Calculations on Al1 B1 Ga1 In1 P4 in I-4, #82 with SOGGA (remark: doubtful) yield an average high-frequency dielectric constant of 10.96 and a long-wavelength refractive index n∞ averaged over polarisation directions of 3.311.
Calculations on Cd1 F6 In1 Mo1 in P312, #149 with r2SCAN meta-GGA yield a hole conductivity effective mass (directional harmonic mean) of 2.799 m_e and a max. atomic spin moment ms of 1.992 μ_B.